Relaxed structures from a DFT study of the reaction O-H* + SiCl4 + NH3 → O-SiCl3* + NH3·HCl (first ligand exchange) on α-cristobalite SiO2(101) with 4.9 single silanols per nm²

They can include metastable forms, forms that only their symmetry keeps from distorting, and reference structures, such as a clean host or a free molecule. Many lattices were held, and may come from another functional. Learned potentials proposed many of the starting structures, and made any amorphous part.

A slab (4 Cl, 19 H, 1 N, 64 O and 33 Si atoms), relaxed in r2SCAN+rVV10 with the first 40 atoms held:
121
Lattice="12.8567 0 0 -2.0524 12.6918 0 0 0 25" pbc="T T F"
H 7.08 2.814 6
H 3.353 5.987 6
H -0.375 9.16 6
H 8.755 12.333 6
H 1.73 0.184 6.474
H 10.859 3.357 6.474
H 7.132 6.53 6.474
H 3.405 9.703 6.474
O 5.86 1.102 7.332
O 2.133 4.275 7.332
O 11.262 7.448 7.332
O 7.535 10.621 7.332
Si 6.589 2.542 7.355
Si 2.862 5.715 7.355
Si -0.866 8.888 7.355
Si 8.264 12.061 7.355
Si 2.254 0.294 7.843
O 9.266 0.518 7.774
Si 11.383 3.467 7.843
O 5.539 3.691 7.774
Si 7.656 6.64 7.843
O 1.812 6.864 7.774
Si 3.929 9.813 7.843
O 10.942 10.037 7.774
O 0 2.816 7.898
O 9.129 5.989 7.898
O 5.402 9.162 7.898
O 1.675 12.335 7.898
Si 5.232 0.017 8.345
O 2.383 1.84 8.29
Si 1.505 3.19 8.345
O 11.512 5.013 8.29
Si 10.634 6.363 8.345
O 7.785 8.186 8.29
Si 6.907 9.536 8.345
O 4.058 11.358 8.29
O 7.806 2.577 8.414
O 4.078 5.75 8.414
O 0.351 8.923 8.414
O 9.48 12.096 8.414
Si 9.105 1.722 8.839
Si 5.381 4.891 8.848
O 10.411 2.673 8.867
O 6.68 5.851 8.867
Si 1.651 8.067 8.859
O 2.955 9.02 8.867
Si 10.773 11.239 8.851
O -0.773 12.187 8.87
O 5.279 0.62 9.842
O 1.554 3.79 9.845
O 10.688 7.016 9.817
O 6.896 10.18 9.829
O 8.88 1.136 10.317
O 5.213 4.281 10.334
O 10.506 10.683 10.344
O 1.468 7.519 10.373
O 9.273 5.294 11.187
Si 4.652 0.364 11.304
O 0.163 2.09 11.294
Si 0.934 3.513 11.305
Si 10.034 6.72 11.256
O 5.502 8.515 11.288
Si 6.277 9.941 11.301
O 1.787 11.65 11.285
O 3.622 1.573 11.626
O -0.098 4.708 11.645
O 8.99 7.894 11.614
O 5.273 11.125 11.719
Si 9.43 1.327 11.821
Si 5.741 4.5 11.848
Si 1.95 7.681 11.914
O -0.327 10.167 11.919
Si 11.053 10.807 11.86
O 10.887 0.639 11.95
O 7.214 3.888 12.086
O 3.43 7.074 12.127
O 9.622 2.89 12.203
O 5.835 6.07 12.193
Si 8.766 4.252 12.327
Si 12.396 1.041 12.355
O 2.095 3.519 12.435
O 11.198 6.722 12.38
Si 4.984 7.429 12.373
O 2.023 9.231 12.384
O 7.486 9.928 12.377
Si 1.167 10.601 12.353
O -1.672 12.348 12.352
O 5.785 0.376 12.451
O 8.39 0.621 12.808
Si 3.455 2.707 12.77
O 4.711 3.724 12.825
Si -0.348 5.853 12.761
Si 8.765 9.025 12.752
O 10.065 9.987 12.847
O 0.924 6.846 12.851
Si 5.097 12.273 12.873
O 12.497 1.789 13.803
O 8.983 4.937 13.794
O 5.174 7.994 13.887
O 1.21 11.233 13.853
H 1.041 12.177 13.966
H 9.892 4.907 14.132
O 3.296 1.978 14.221
O -0.717 5.146 14.184
H 6.079 8.192 14.167
O 8.397 8.31 14.169
H -0.343 4.269 14.335
H 8.716 7.408 14.299
O 5.066 11.743 14.37
H 12.249 1.264 14.571
H 4.052 2.05 14.81
H 4.417 11.057 14.774
H 3.77 9.068 15.036
H 2.512 10.136 15.144
Cl 8.462 11.942 15.148
N 3.468 9.953 15.435
Cl 8.693 1.967 15.777
H 3.485 9.869 16.444
Si 9.56 0.329 16.573
Cl 6.163 11.875 17.545
Cl 10.968 0.951 17.901

A slab (4 Cl, 19 H, 1 N, 64 O and 33 Si atoms), relaxed in r2SCAN+rVV10 with the first 40 atoms held:
121
Lattice="12.8567 0 0 -2.0524 12.6918 0 0 0 25" pbc="T T F"
H 7.08 2.814 6
H 3.353 5.987 6
H -0.375 9.16 6
H 8.755 12.333 6
H 1.73 0.184 6.474
H 10.859 3.357 6.474
H 7.132 6.53 6.474
H 3.405 9.703 6.474
O 5.86 1.102 7.332
O 2.133 4.275 7.332
O 11.262 7.448 7.332
O 7.535 10.621 7.332
Si 6.589 2.542 7.355
Si 2.862 5.715 7.355
Si -0.866 8.888 7.355
Si 8.264 12.061 7.355
Si 2.254 0.294 7.843
O 9.266 0.518 7.774
Si 11.383 3.467 7.843
O 5.539 3.691 7.774
Si 7.656 6.64 7.843
O 1.812 6.864 7.774
Si 3.929 9.813 7.843
O 10.942 10.037 7.774
O 0 2.816 7.898
O 9.129 5.989 7.898
O 5.402 9.162 7.898
O 1.675 12.335 7.898
Si 5.232 0.017 8.345
O 2.383 1.84 8.29
Si 1.505 3.19 8.345
O 11.512 5.013 8.29
Si 10.634 6.363 8.345
O 7.785 8.186 8.29
Si 6.907 9.536 8.345
O 4.058 11.358 8.29
O 7.806 2.577 8.414
O 4.078 5.75 8.414
O 0.351 8.923 8.414
O 9.48 12.096 8.414
Si 9.105 1.723 8.837
Si 5.375 4.891 8.842
O 10.41 2.674 8.867
O 6.68 5.846 8.867
Si 1.654 8.067 8.852
O 2.955 9.023 8.868
Si 10.776 11.238 8.855
O -0.771 12.187 8.869
O 5.281 0.648 9.821
O 10.686 6.961 9.843
O 6.884 10.189 9.831
O 1.569 3.786 9.85
O 8.887 1.125 10.313
O 5.144 4.29 10.317
O 1.486 7.507 10.36
O 10.55 10.679 10.356
Si 4.656 0.372 11.274
O 0.216 2.086 11.308
Si 0.991 3.508 11.333
Si 10.108 6.698 11.327
O 5.622 8.442 11.296
Si 6.332 9.898 11.321
O 1.822 11.642 11.259
O 9.327 5.286 11.355
O 3.626 1.556 11.628
O -0.034 4.703 11.695
O 9.081 7.895 11.67
Si 9.486 1.289 11.801
Si 5.759 4.432 11.804
O 5.261 11.008 11.815
O 10.947 0.612 11.887
O 7.225 3.764 11.855
Si 2.019 7.665 11.88
O -0.267 10.165 11.944
Si -1.748 10.81 11.871
O 3.503 7.049 12.061
O 9.624 2.833 12.245
O 5.905 5.992 12.21
Si 12.437 1.031 12.349
Si 8.714 4.167 12.346
O 2.121 9.222 12.338
Si 1.24 10.581 12.331
O 5.838 0.38 12.365
O 11.303 6.717 12.414
Si 5.059 7.353 12.35
O 7.559 9.936 12.366
O -1.607 12.352 12.351
O 2.149 3.492 12.465
O 8.489 0.5 12.778
Si 3.501 2.668 12.81
O 4.764 3.678 12.818
Si -0.242 5.851 12.822
Si 8.833 9.038 12.787
Si 5.117 12.284 12.811
O 1.016 6.875 12.858
O 10.131 10.003 12.872
O 12.463 1.771 13.8
O 8.73 4.787 13.847
O 5.184 7.935 13.877
O 1.383 11.158 13.852
H 1.162 12.079 14.045
O 3.412 1.918 14.245
H 6.073 8.136 14.215
O 8.422 8.359 14.204
H -0.473 4.245 14.344
O -0.414 5.205 14.29
O 4.939 11.796 14.351
H 8.873 7.549 14.465
H 12.092 1.305 14.555
H 8.418 4.202 14.55
H 4.252 1.897 14.737
H 3.87 8.78 14.823
H 3.922 10.431 14.85
H 2.43 9.707 14.98
Cl 6.655 1.816 15.173
N 3.414 9.612 15.236
Si 5.421 12.455 15.808
Cl 9.331 0.651 16.093
H 3.552 9.63 16.246
Cl 6.229 10.482 16.405
Cl 3.939 12.355 17.268

A slab (4 Cl, 19 H, 1 N, 64 O and 33 Si atoms), relaxed in r2SCAN+rVV10 with the first 40 atoms held:
121
Lattice="12.8567 0 0 -2.0524 12.6918 0 0 0 25" pbc="T T F"
H 7.08 2.814 6
H 3.353 5.987 6
H -0.375 9.16 6
H 8.755 12.333 6
H 1.73 0.184 6.474
H 10.859 3.357 6.474
H 7.132 6.53 6.474
H 3.405 9.703 6.474
O 5.86 1.102 7.332
O 2.133 4.275 7.332
O 11.262 7.448 7.332
O 7.535 10.621 7.332
Si 6.589 2.542 7.355
Si 2.862 5.715 7.355
Si -0.866 8.888 7.355
Si 8.264 12.061 7.355
Si 2.254 0.294 7.843
O 9.266 0.518 7.774
Si 11.383 3.467 7.843
O 5.539 3.691 7.774
Si 7.656 6.64 7.843
O 1.812 6.864 7.774
Si 3.929 9.813 7.843
O 10.942 10.037 7.774
O 0 2.816 7.898
O 9.129 5.989 7.898
O 5.402 9.162 7.898
O 1.675 12.335 7.898
Si 5.232 0.017 8.345
O 2.383 1.84 8.29
Si 1.505 3.19 8.345
O 11.512 5.013 8.29
Si 10.634 6.363 8.345
O 7.785 8.186 8.29
Si 6.907 9.536 8.345
O 4.058 11.358 8.29
O 7.806 2.577 8.414
O 4.078 5.75 8.414
O 0.351 8.923 8.414
O 9.48 12.096 8.414
Si 9.103 1.721 8.841
Si 5.376 4.892 8.845
Si 1.651 8.067 8.848
O 10.41 2.673 8.867
O 6.681 5.846 8.867
O 2.955 9.021 8.869
Si 10.777 11.239 8.854
O -0.771 12.189 8.868
O 5.29 0.65 9.819
O 1.57 3.787 9.849
O 10.678 6.96 9.845
O 6.893 10.189 9.83
O 8.883 1.126 10.319
O 5.148 4.306 10.327
O 1.457 7.502 10.351
O 10.564 10.678 10.356
Si 4.667 0.372 11.272
O 0.187 2.095 11.287
Si 0.981 3.506 11.326
Si 10.104 6.694 11.329
O 5.631 8.434 11.282
Si 6.336 9.894 11.317
O 1.824 11.645 11.251
O 9.328 5.278 11.355
O 3.636 1.558 11.617
O -0.034 4.708 11.69
O 9.077 7.885 11.686
Si 9.467 1.278 11.815
Si 5.745 4.447 11.822
O 5.265 11.002 11.805
O 10.936 0.614 11.9
O 7.211 3.781 11.884
Si 2.009 7.66 11.86
Si -1.741 10.817 11.872
O 3.49 7.034 12.002
O -0.258 10.181 11.971
O 5.886 6.003 12.249
Si 12.429 1.039 12.341
O 9.6 2.824 12.262
Si 5.033 7.365 12.335
O 2.125 9.216 12.317
Si 1.26 10.582 12.326
O -1.611 12.363 12.345
O 5.841 0.366 12.368
Si 8.709 4.17 12.355
O 11.303 6.715 12.414
O 7.558 9.928 12.369
O 2.134 3.473 12.463
O 8.48 0.481 12.797
Si 3.491 2.658 12.806
O 4.741 3.685 12.823
Si -0.241 5.852 12.819
Si 8.837 9.04 12.794
Si 5.109 12.254 12.832
O 1.017 6.879 12.86
O 10.134 10.008 12.866
O 12.479 1.79 13.786
O 5.072 7.99 13.848
O 1.441 11.157 13.85
O 8.749 4.803 13.852
H 1.289 12.093 14.045
O 3.398 1.892 14.232
H 5.924 8.244 14.232
O 8.445 8.391 14.229
H -0.501 4.245 14.335
O -0.403 5.203 14.288
O 4.909 11.725 14.347
H 8.876 7.571 14.491
H 12.268 1.282 14.574
H 8.439 4.23 14.564
H 3.665 8.823 14.637
H 4.239 1.87 14.728
H 2.547 10.086 14.877
Cl 6.538 1.78 15.141
N 3.081 9.325 15.33
H 2.443 8.678 15.786
Si 5.075 12.383 15.846
H 3.762 9.719 16.016
Cl 8.943 0.452 16.481
Cl 5.666 10.352 16.652
Cl 3.329 12.327 16.992

A slab (4 Cl, 19 H, 1 N, 64 O and 33 Si atoms), relaxed in r2SCAN+rVV10 with the first 40 atoms held:
121
Lattice="12.8567 0 0 -2.0524 12.6918 0 0 0 25" pbc="T T F"
H 7.08 2.814 6
H 3.353 5.987 6
H -0.375 9.16 6
H 8.755 12.333 6
H 1.73 0.184 6.474
H 10.859 3.357 6.474
H 7.132 6.53 6.474
H 3.405 9.703 6.474
O 5.86 1.102 7.332
O 2.133 4.275 7.332
O 11.262 7.448 7.332
O 7.535 10.621 7.332
Si 6.589 2.542 7.355
Si 2.862 5.715 7.355
Si -0.866 8.888 7.355
Si 8.264 12.061 7.355
Si 2.254 0.294 7.843
O 9.266 0.518 7.774
Si 11.383 3.467 7.843
O 5.539 3.691 7.774
Si 7.656 6.64 7.843
O 1.812 6.864 7.774
Si 3.929 9.813 7.843
O 10.942 10.037 7.774
O 0 2.816 7.898
O 9.129 5.989 7.898
O 5.402 9.162 7.898
O 1.675 12.335 7.898
Si 5.232 0.017 8.345
O 2.383 1.84 8.29
Si 1.505 3.19 8.345
O 11.512 5.013 8.29
Si 10.634 6.363 8.345
O 7.785 8.186 8.29
Si 6.907 9.536 8.345
O 4.058 11.358 8.29
O 7.806 2.577 8.414
O 4.078 5.75 8.414
O 0.351 8.923 8.414
O 9.48 12.096 8.414
Si 9.114 1.725 8.841
Si 10.771 11.236 8.85
O 10.41 2.684 8.864
Si 5.378 4.892 8.858
O 6.68 5.849 8.865
Si 1.649 8.064 8.853
O 2.953 9.02 8.869
O -0.771 12.18 8.869
O 1.551 3.853 9.809
O 10.689 7.023 9.813
O 6.913 10.171 9.83
O 5.232 0.577 9.87
O 8.973 1.152 10.34
O 1.456 7.474 10.347
O 10.473 10.667 10.33
O 5.2 4.327 10.363
O 0.251 2.075 11.22
O 9.215 5.34 11.171
Si 10.018 6.743 11.246
Si 0.934 3.544 11.26
O 5.487 8.517 11.287
Si 6.296 9.922 11.295
Si 4.646 0.377 11.367
O 1.787 11.668 11.46
O -0.16 4.685 11.608
O 8.996 7.936 11.597
O 3.664 1.607 11.719
O 5.303 11.133 11.688
Si 9.521 1.407 11.841
O -0.337 10.102 11.828
Si 11.06 10.792 11.831
Si 5.709 4.522 11.893
Si 1.928 7.635 11.884
O 10.98 0.779 12.087
O 7.188 3.91 12.099
O 3.416 7.046 12.109
O 9.619 2.971 12.217
Si 8.729 4.313 12.332
O 5.825 6.094 12.274
O 2.024 9.186 12.334
O -1.607 12.336 12.273
Si 12.543 1.068 12.368
O 2.111 3.642 12.355
O 11.175 6.715 12.377
Si 4.951 7.443 12.377
O 7.477 9.924 12.393
Si 1.111 10.534 12.396
O 5.848 0.386 12.458
Si -0.381 5.823 12.74
O 8.46 0.659 12.792
Si 3.397 2.771 12.824
O 0.904 6.808 12.827
Si 8.777 9.039 12.763
O 10.068 10.011 12.847
Si 5.175 12.318 12.78
O 4.688 3.752 12.875
O -0.082 1.769 13.818
O 8.945 5.025 13.785
O 5.085 8.105 13.876
O 0.963 10.928 13.946
H 0.829 1.758 14.161
H 9.838 4.952 14.154
O -0.736 5.116 14.164
H 5.996 8.219 14.192
O 8.406 8.294 14.162
O 2.952 2.175 14.253
H -0.406 4.219 14.301
H 8.701 7.379 14.261
O 5.218 11.665 14.281
H 1.399 11.685 14.436
H 3.524 1.541 14.752
H 3.839 9.312 14.801
H 2.178 9.641 14.829
Cl 8.089 11.718 15.201
N 3.063 9.714 15.348
H 3.173 10.749 15.514
Si 6.127 12.07 15.563
Cl 4.508 0.018 15.731
Cl 7.957 1.307 16.096
H 2.997 9.243 16.246
Cl 5.574 10.848 17.096

A slab (4 Cl, 19 H, 1 N, 64 O and 33 Si atoms), relaxed in r2SCAN+rVV10 with the first 40 atoms held:
121
Lattice="12.8567 0 0 -2.0524 12.6918 0 0 0 25" pbc="T T F"
H 7.08 2.814 6
H 3.353 5.987 6
H -0.375 9.16 6
H 8.755 12.333 6
H 1.73 0.184 6.474
H 10.859 3.357 6.474
H 7.132 6.53 6.474
H 3.405 9.703 6.474
O 5.86 1.102 7.332
O 2.133 4.275 7.332
O 11.262 7.448 7.332
O 7.535 10.621 7.332
Si 6.589 2.542 7.355
Si 2.862 5.715 7.355
Si -0.866 8.888 7.355
Si 8.264 12.061 7.355
Si 2.254 0.295 7.843
O 9.267 0.518 7.774
Si 11.383 3.467 7.843
O 5.539 3.691 7.774
Si 7.656 6.64 7.843
O 1.812 6.864 7.774
Si 3.929 9.813 7.843
O 10.941 10.037 7.774
O 0 2.816 7.898
O 9.129 5.989 7.898
O 5.402 9.162 7.898
O 1.675 12.335 7.898
Si 5.232 0.017 8.345
O 2.383 1.84 8.29
Si 1.505 3.19 8.345
O 11.512 5.013 8.29
Si 10.634 6.363 8.345
O 7.785 8.186 8.29
Si 6.907 9.536 8.345
O 4.058 11.358 8.29
O 7.806 2.577 8.414
O 4.078 5.75 8.414
O 0.351 8.923 8.414
O 9.481 12.096 8.414
Si 1.647 8.065 8.85
Si 10.783 11.239 8.85
Si 9.107 1.718 8.854
O 10.407 2.676 8.865
Si 5.377 4.894 8.856
O 6.683 5.846 8.866
O 2.955 9.015 8.868
O -0.774 12.197 8.865
O 5.264 0.645 9.831
O 1.537 3.837 9.821
O 10.634 7.004 9.828
O 6.944 10.155 9.831
O 8.931 1.131 10.349
O 1.395 7.499 10.341
O 10.607 10.661 10.348
O 5.171 4.348 10.365
O 0.055 2.175 11.21
O 1.761 11.646 11.228
Si 4.6 0.372 11.272
Si 0.857 3.583 11.255
O 9.202 5.349 11.277
Si 9.987 6.766 11.284
O 5.471 8.509 11.268
Si 6.266 9.922 11.272
O 3.577 1.579 11.607
O -0.157 4.789 11.594
O 8.973 7.973 11.646
O 5.249 11.14 11.563
Si 9.393 1.345 11.887
Si 5.642 4.536 11.905
Si 1.918 7.667 11.863
Si 11.088 10.892 11.877
O 3.388 7.023 11.992
O 7.117 3.923 12.117
O -0.308 10.259 12.143
O 10.872 0.749 12.161
O -1.637 12.462 12.233
O 9.49 2.914 12.253
O 5.748 6.089 12.346
O 2.066 9.226 12.279
O 5.741 0.366 12.418
Si 12.423 1.136 12.359
O 2.014 3.572 12.386
Si 8.66 4.292 12.389
O 11.167 6.785 12.389
Si 4.897 7.462 12.373
O 7.423 9.943 12.405
Si 1.245 10.616 12.377
Si 3.336 2.71 12.742
O 8.356 0.538 12.829
O 4.601 3.713 12.836
Si -0.387 5.902 12.751
O 0.895 6.886 12.843
Si 8.774 9.121 12.773
O 10.012 10.157 12.831
Si 5.034 12.217 12.766
O -0.187 1.822 13.822
O 1.481 11.311 13.835
O 8.833 4.936 13.875
O 5.042 8.102 13.857
H 4.808 9.032 13.982
H 0.73 1.798 14.137
O 2.982 1.991 14.163
H 9.742 5.042 14.193
O -0.743 5.167 14.16
H 2.378 11.25 14.192
O 4.796 11.443 14.161
H 3.35 1.111 14.314
H -0.413 4.27 14.289
H 8.175 7.655 14.35
O 8.638 8.496 14.267
H 5.646 11.282 14.729
H 7.706 11.719 14.978
Cl 6.655 2.401 15.147
H 7.461 10.14 15.306
N 7.071 11.071 15.437
Cl 9.938 2.012 15.56
H 7.1 11.286 16.428
Si 8.17 2.386 16.475
Cl 8.274 4.166 17.419
Cl 7.838 0.921 17.844

A slab (4 Cl, 19 H, 1 N, 64 O and 33 Si atoms), relaxed in r2SCAN+rVV10 with the first 40 atoms held:
121
Lattice="12.8567 0 0 -2.0524 12.6918 0 0 0 25" pbc="T T F"
H 7.08 2.814 6
H 3.353 5.987 6
H -0.375 9.16 6
H 8.755 12.333 6
H 1.73 0.184 6.474
H 10.859 3.357 6.474
H 7.132 6.53 6.474
H 3.405 9.703 6.474
O 5.86 1.102 7.332
O 2.133 4.275 7.332
O 11.262 7.448 7.332
O 7.535 10.621 7.332
Si 6.589 2.542 7.355
Si 2.862 5.715 7.355
Si -0.866 8.888 7.355
Si 8.264 12.061 7.355
Si 2.254 0.295 7.843
O 9.267 0.518 7.774
Si 11.383 3.467 7.843
O 5.539 3.691 7.774
Si 7.656 6.64 7.843
O 1.812 6.864 7.774
Si 3.929 9.813 7.843
O 10.941 10.037 7.774
O 0 2.816 7.898
O 9.129 5.989 7.898
O 5.402 9.162 7.898
O 1.675 12.335 7.898
Si 5.232 0.017 8.345
O 2.383 1.84 8.29
Si 1.505 3.19 8.345
O 11.512 5.013 8.29
Si 10.634 6.363 8.345
O 7.785 8.186 8.29
Si 6.907 9.536 8.345
O 4.058 11.358 8.29
O 7.806 2.577 8.414
O 4.078 5.75 8.414
O 0.351 8.923 8.414
O 9.481 12.096 8.414
Si 10.775 11.238 8.849
Si 9.107 1.72 8.852
O 10.408 2.677 8.864
Si 5.378 4.892 8.857
O 6.681 5.847 8.866
Si 1.651 8.069 8.859
O 2.959 9.017 8.866
O -0.774 12.188 8.867
O 5.276 0.627 9.837
O 1.533 3.829 9.825
O 10.661 7.004 9.824
O 6.936 10.167 9.826
O 10.514 10.662 10.334
O 8.928 1.151 10.352
O 5.178 4.333 10.363
O 1.448 7.542 10.377
O 0.075 2.145 11.22
O 9.172 5.338 11.212
O 5.462 8.502 11.235
O 1.729 11.656 11.226
Si 4.595 0.364 11.275
Si 0.861 3.562 11.262
Si 9.971 6.748 11.253
Si 6.251 9.921 11.258
O 3.585 1.593 11.573
O -0.16 4.769 11.597
O 8.953 7.955 11.585
O 5.24 11.134 11.578
Si 9.386 1.373 11.891
Si 5.629 4.525 11.91
Si 1.889 7.739 11.925
Si 11.026 10.849 11.858
O -0.364 10.209 12.002
O 10.856 0.767 12.162
O 7.112 3.941 12.159
O 3.367 7.137 12.168
O 9.495 2.94 12.271
O 5.718 6.09 12.314
O -1.694 12.411 12.25
O 5.735 0.366 12.427
Si 12.414 1.114 12.37
O 2.017 3.565 12.395
Si 8.661 4.317 12.372
O 11.122 6.747 12.39
Si 4.919 7.489 12.386
O 1.982 9.284 12.394
O 7.399 9.931 12.399
Si 1.14 10.675 12.387
Si 3.335 2.685 12.742
Si -0.41 5.888 12.742
Si 8.722 9.068 12.741
O 8.32 0.596 12.819
O 4.589 3.708 12.845
O 0.848 6.9 12.845
O 9.989 10.068 12.831
Si 5.04 12.238 12.754
O -0.177 1.805 13.826
O 8.904 5.033 13.821
O 5.15 8.216 13.839
O 1.236 11.47 13.785
H 0.747 1.787 14.123
O 2.992 1.905 14.13
H 5.055 10.514 14.136
H 3.223 0.961 14.158
H 9.812 4.981 14.156
O -0.758 5.157 14.158
H 6.059 8.172 14.173
O 8.382 8.328 14.154
O 4.907 11.468 14.181
H -0.412 4.265 14.29
H 8.725 7.433 14.279
H 1.709 10.998 14.566
Cl -0.657 8.696 15.217
H 2.929 9.382 15.359
N 2.59 10.275 15.705
Cl -1.887 11.741 15.705
H 3.402 10.873 15.831
Si -1.485 9.96 16.558
H 2.156 10.113 16.606
Cl 9.68 9.153 17.306
Cl -0.172 10.238 18.087

A slab (4 Cl, 19 H, 1 N, 64 O and 33 Si atoms), relaxed in r2SCAN+rVV10 with the first 40 atoms held:
121
Lattice="12.8567 0 0 -2.0524 12.6918 0 0 0 25" pbc="T T F"
H 7.08 2.814 6
H 3.353 5.987 6
H -0.375 9.16 6
H 8.755 12.333 6
H 1.73 0.184 6.474
H 10.859 3.357 6.474
H 7.132 6.53 6.474
H 3.405 9.703 6.474
O 5.86 1.102 7.332
O 2.133 4.275 7.332
O 11.262 7.448 7.332
O 7.535 10.621 7.332
Si 6.589 2.542 7.355
Si 2.862 5.715 7.355
Si -0.866 8.888 7.355
Si 8.264 12.061 7.355
Si 2.254 0.295 7.843
O 9.267 0.518 7.774
Si 11.383 3.467 7.843
O 5.539 3.691 7.774
Si 7.656 6.64 7.843
O 1.812 6.864 7.774
Si 3.929 9.813 7.843
O 10.941 10.037 7.774
O 0 2.816 7.898
O 9.129 5.989 7.898
O 5.402 9.162 7.898
O 1.675 12.335 7.898
Si 5.232 0.017 8.345
O 2.383 1.84 8.29
Si 1.505 3.19 8.345
O 11.512 5.013 8.29
Si 10.634 6.363 8.345
O 7.785 8.186 8.29
Si 6.907 9.536 8.345
O 4.058 11.358 8.29
O 7.806 2.577 8.414
O 4.078 5.75 8.414
O 0.351 8.923 8.414
O 9.481 12.096 8.414
Si 1.647 8.067 8.846
Si 9.105 1.72 8.858
O 10.409 2.674 8.866
Si 5.373 4.893 8.852
O 6.684 5.84 8.869
O 2.957 9.015 8.867
Si 10.784 11.239 8.852
O -0.773 12.197 8.865
O 5.276 0.657 9.822
O 1.536 3.83 9.824
O 10.671 6.966 9.842
O 6.946 10.146 9.838
O 5.12 4.34 10.349
O 1.396 7.506 10.336
O 8.915 1.169 10.367
O 10.617 10.665 10.354
O 0.093 2.141 11.222
O 1.807 11.614 11.194
Si 4.618 0.353 11.258
Si 0.879 3.559 11.267
O 9.252 5.297 11.301
Si 10.051 6.709 11.306
O 5.55 8.445 11.281
Si 6.312 9.875 11.296
O 3.571 1.531 11.608
O -0.139 4.754 11.628
O 9.028 7.916 11.64
O 5.271 11.062 11.633
Si 1.949 7.664 11.846
Si 9.386 1.332 11.91
Si 5.631 4.482 11.876
O 3.417 7.007 11.935
Si -1.745 10.871 11.884
O 7.109 3.844 11.989
O 10.873 0.743 12.126
O -0.271 10.259 12.127
O 2.112 9.218 12.28
O -1.645 12.436 12.275
O 5.77 0.356 12.39
Si 12.42 1.117 12.366
O 9.456 2.882 12.375
O 2.048 3.545 12.385
Si 8.62 4.265 12.371
O 5.754 6.021 12.362
O 11.208 6.719 12.431
Si 4.923 7.407 12.363
O 7.486 9.901 12.413
Si 1.285 10.606 12.359
Si 3.349 2.659 12.749
O 8.37 0.487 12.84
O 4.633 3.643 12.838
Si -0.314 5.87 12.798
O 0.935 6.897 12.834
Si 8.824 9.056 12.77
O 10.065 10.091 12.833
Si 5.035 12.186 12.785
O -0.25 1.815 13.83
O 8.707 5.041 13.807
O 1.524 11.325 13.807
O 5.018 8.043 13.856
H 4.662 8.931 13.98
H 2.435 11.3 14.142
H 0.66 1.856 14.162
O 3.009 1.934 14.168
O -0.437 5.168 14.247
O 8.624 8.378 14.233
O 4.705 11.486 14.199
H 3.292 1.014 14.26
H -0.631 4.225 14.265
H 8.703 7.416 14.274
H 8.29 4.603 14.556
H 5.481 11.077 14.747
Cl 6.733 2.435 15.138
H 7.028 9.536 15.178
H 7.49 11.066 15.497
N 6.701 10.428 15.55
Cl 9.837 1.458 15.762
H 6.504 10.293 16.536
Si 8.035 1.864 16.58
Cl 7.313 0.24 17.54
Cl 8.237 3.386 17.897

A slab (4 Cl, 19 H, 1 N, 64 O and 33 Si atoms), relaxed in r2SCAN+rVV10 with the first 40 atoms held:
121
Lattice="12.8567 0 0 -2.0524 12.6918 0 0 0 25" pbc="T T F"
H 7.08 2.814 6
H 3.353 5.987 6
H -0.375 9.16 6
H 8.755 12.333 6
H 1.73 0.184 6.474
H 10.859 3.357 6.474
H 7.132 6.53 6.474
H 3.405 9.703 6.474
O 5.86 1.102 7.332
O 2.133 4.275 7.332
O 11.262 7.448 7.332
O 7.535 10.621 7.332
Si 6.589 2.542 7.355
Si 2.862 5.715 7.355
Si -0.866 8.888 7.355
Si 8.264 12.061 7.355
Si 2.254 0.294 7.843
O 9.266 0.518 7.774
Si 11.383 3.467 7.843
O 5.539 3.691 7.774
Si 7.656 6.64 7.843
O 1.812 6.864 7.774
Si 3.929 9.813 7.843
O 10.942 10.037 7.774
O 0 2.816 7.898
O 9.129 5.989 7.898
O 5.402 9.162 7.898
O 1.675 12.335 7.898
Si 5.232 0.017 8.345
O 2.383 1.84 8.29
Si 1.505 3.19 8.345
O 11.512 5.013 8.29
Si 10.634 6.363 8.345
O 7.785 8.186 8.29
Si 6.907 9.536 8.345
O 4.058 11.358 8.29
O 7.806 2.577 8.414
O 4.078 5.75 8.414
O 0.351 8.923 8.414
O 9.48 12.096 8.414
Si 10.774 11.239 8.847
Si 9.109 1.72 8.853
O 10.409 2.678 8.866
Si 5.378 4.892 8.858
O 6.681 5.848 8.866
Si 1.651 8.067 8.857
O 2.955 9.021 8.867
O -0.772 12.186 8.87
O 5.264 0.634 9.835
O 1.531 3.828 9.826
O 10.669 7.007 9.822
O 6.924 10.179 9.825
O 10.502 10.671 10.334
O 8.944 1.144 10.354
O 5.19 4.325 10.361
O 1.46 7.512 10.364
O 0.124 2.113 11.234
O 9.213 5.318 11.208
O 5.492 8.49 11.234
Si 4.608 0.399 11.288
Si 0.88 3.549 11.271
Si 9.994 6.736 11.255
Si 6.267 9.913 11.269
O 1.748 11.683 11.28
O 3.602 1.617 11.612
O -0.163 4.737 11.617
O 8.965 7.931 11.595
O 5.241 11.106 11.631
Si 11.041 10.826 11.848
Si 9.426 1.356 11.888
Si 5.665 4.519 11.901
Si 1.923 7.7 11.907
O -0.346 10.176 11.941
O 7.146 3.92 12.135
O 3.403 7.105 12.142
O 10.897 0.746 12.15
O 9.531 2.922 12.272
O 5.771 6.084 12.295
O 2.015 9.257 12.338
O -1.652 12.377 12.285
O 5.775 0.401 12.411
Si 12.454 1.089 12.385
O 2.037 3.576 12.397
Si 8.693 4.297 12.364
O 11.151 6.745 12.387
Si 4.951 7.471 12.382
O 7.435 9.931 12.388
Si 1.152 10.619 12.354
Si -0.388 5.877 12.748
Si 8.742 9.051 12.746
O 8.366 0.577 12.825
Si 3.358 2.717 12.788
O 0.887 6.867 12.83
O 10.024 10.036 12.831
Si 5.062 12.251 12.766
O 4.632 3.721 12.856
O -0.146 1.774 13.842
O 8.923 5.01 13.816
O 5.156 8.183 13.837
O 1.245 11.249 13.853
H 0.917 12.149 13.968
H 0.776 1.777 14.145
O 3.004 1.985 14.179
H 9.831 4.971 14.153
O -0.744 5.174 14.176
H 6.067 8.209 14.166
O 8.398 8.323 14.162
O 4.885 11.587 14.24
H -0.357 4.307 14.349
H 8.712 7.417 14.279
H 4.719 10.637 14.277
H 3.709 1.5 14.755
Cl -0.841 8.825 15.105
H 5.354 0.047 15.159
Cl 2.434 8.495 15.64
N 4.695 0.625 15.682
H 5.244 1.219 16.295
H 2.122 12.677 16.276
Si 0.631 8.819 16.483
Cl 0.647 10.612 17.447
Cl 0.261 7.368 17.844
